Computed values

Compound & Space group & System & Theory & Remark & Result \\
\hline
In3Ga3P2As4 & P3m1 & neutral P-on-Ga antisite (site 3 of 3), 48-atom cell & r2SCAN+D3(BJ)-ATM & - & calculated highest occupied to lowest unoccupied eigenvalue gap 0.000 eV \\
tungsten monoboride & C2/c, No. 15 & Br-for-B substitution, 1 out of 14 & HSE06 & - & substitution energy E$_{sub}$ 9.6 eV \\
Sn$_{5}$Ge$_{5}$Si$_{2}$ & P3m1, No. 156 & P-for-Ge substitution (site 1 of 5), 1 out of 15 & r2SCAN+rVV10+SOC & doubtful & substitution energy E$_{sub}$ 0.3 eV \\
Ti$_{6}$MoCo$_{5}$ & Cmmm, No. 65 & (010) surface, slab thickness = 6.3 Å & MACE-MPA-0 (machine-learned potential) & - & surface formation energy 2.1 J m-2 \\